DFT results

Compound, System, Theory, Remark, Minimum Al-Al interatomic distance in the cluster [angstrom], Shortest distance to a surface As atom [angstrom], Hirshfeld net spin population N↑ − N↓ of the cluster [Bohr magnetons], Adhesion energy relative to the free cluster frozen in its supported geometry (positive = bound) [eV]
adsorbed aluminum cluster of 4 atoms on clean GaAs(110), lowest heaped or upright form, r2SCAN+rVV10, may include a change of the surface itself, 2.51, 2.48, 0.0, 5.38